First-principles data

A substitutional iodine impurity at the selenium site (ISe) in MgCu<sub>2</sub>SnSe<sub>4</sub> in No. 111 (x_I = 3.12%) was studied in GGA-PBEsol, where its DOS within ~0.4 eV of E<sub>F</sub> equals 0.138 states/eV per atom.
A substitutional oxygen impurity at the nitrogen site (ON) in K<sub>3</sub>N in No. 193 (1 out of 6) was studied in r²SCAN, where its DOS within ~0.4 eV of E<sub>F</sub> equals 0.787 states/eV per atom.
A substitutional tin impurity at the aluminum site (SnAl) (next to 6 Rh and 2 Ru) in RuRh<sub>5</sub>Al<sub>6</sub> in No. 71 (1 out of 12) was studied in HISS (remark: doubtful), where its DOS within ~0.4 eV of E<sub>F</sub> equals 0.145 states/eV per atom.
Within TM, a substitutional lead impurity at the molybdenum site (PbMo) in ordered W<sub>0.8</sub>Mo<sub>0.2</sub> in No. 87 (1 out of 5) is found to have a DOS within ~0.4 eV of E<sub>F</sub> of 0.469 states/eV per atom.
A neutral silicon vacancy (Vac<sub>Si</sub>) (next to 4 Si, 2 Ti and 2 V) in ZrTi<sub>2</sub>VSi<sub>8</sub> in No. 38 (36-atom simulation cell) was studied in GGA-PBEsol, where its DOS within ~0.4 eV of E<sub>F</sub> equals 0.329 states/eV per atom.
Within rev-vdW-DF2, SnTe<sub>2</sub> in No. 139 is found to have a DOS within ~0.4 eV of E<sub>F</sub> of 0.610 states/eV per atom.
Within HSE, a neutral W vacancy in VW in Pm-3m (32-atom cell) is found to have a DOS within ~0.4 eV of E<sub>F</sub> of 0.719 states/eV per atom.
Within AM05, a neutral Fe interstitial in FeAl5 in P21/m (36-atom cell) is found to have a DOS within ~0.4 eV of E<sub>F</sub> of 0.433 states/eV per atom.